Compound, Symmetry, Functional, Remark, "Energy of mixing ΔE_mix (reference states: SrIn2S4 and SrAl2S4, both in space group Cccm) [meV/atom]"
Sr2AlIn3S8, Pm, WC, doubtful: it includes the strain energy of another functional's geometry, 6.877